First-principles data

| compound | symmetry | case | functional | thermoelectric power for 10¹⁹ electrons/cm³ at 600 K in the DOS scattering model [uV/K] | Seebeck coefficient at 600 K and a hole concentration of 10¹⁹ cm⁻³ (scattering rate proportional to the DOS) [uV/K] |
|---|---|---|---|---|---|
| Na2AuSb | Cmcm, no. 63 | temperature: 600, bands: hse06, doping: 19 | Boltzmann transport with scattering in proportion to the density of states (r²SCAN's bands fitted to HSE06's, with spin-orbit coupling) | -226 | 237 |
| K2ThS3 | C2/m, no. 12 | temperature: 600, bands: hse06, doping: 19 | Boltzmann transport with scattering in proportion to the density of states (r²SCAN's bands fitted to HSE06's, with spin-orbit coupling) | -352 | 586 |